1. amorphous mixed oxide of indium, gallium and zinc in the atomic proportions 5:1:6, O atom (bonded to 2 In, 1 Ga and 1 Zn; 3.46 Å from the defect) at an O vacancy (charge 0; the missing O was bonded to 3 In; nearest metals In at 1.3 Å, In at 2.2 Å, In at 3.0 Å, Zn at 3.3 Å and In at 3.3 Å): HSE06 on r²SCAN geometries (remark: such values missed their lab check; a learned potential made the glass; includes a lasting rearrangement of the glass) ¹⁷O QCC (C_Q) -1.89 MHz
2. amorphous indium-gallium oxide (3:1 In:Ga), O atom (bonded to 2 In and 1 Ga; 3.90 Å from the defect) at an O vacancy holding two H (charge +2; as one H on metal and a hydroxyl; the missing O was bonded to 1 In and 2 Ga; nearest metals In at 1.8 Å, Ga at 1.8 Å, Ga at 2.7 Å, Ga at 2.9 Å and Ga at 3.5 Å): HSE06 on r²SCAN geometries (remark: such values missed their lab check; a learned potential made the glass) ¹⁷O QCC (C_Q) 4.25 MHz
3. amorphous mixed oxide of indium, gallium and zinc in the atomic proportions 2:1:1, O atom (bonded to 1 In, 1 Ga and 2 Zn at 1.92 to 2.14 Å), quenched, defect-free, sample ID 5: r2SCAN meta-GGA (remark: such values missed their lab check; a learned potential made the glass) ¹⁷O QCC (C_Q) -3.36 MHz, asymmetry parameter η of the electric field gradient tensor 0.73
4. amorphous mixed oxide of indium, gallium and zinc in the atomic proportions 2:2:1, O atom (bonded to 1 In, 2 Ga and 1 Zn at 1.85 to 2.45 Å), quenched, defect-free, sample ID 3: HSE06 on r²SCAN geometries (remark: such values missed their lab check; a learned potential made the glass; the sign means little, as η is near 1) ¹⁷O QCC (C_Q) -2.94 MHz